Sc2RuBi (P4/mmm), (110) surface, 9.2 Å film by HSE06 (remark: doubtful: it includes the strain energy of another functional's geometry) => surface energy γ 1.29 J/m2
rhombohedral AuCoS<sub>2</sub> (gold cobalt sulfide) (R-3m), (10-10)-oriented surface, 3.8 Å thick by r²SCAN (remark: doubtful: it includes the strain energy of another functional's geometry) => surface energy γ 0.94 J/m2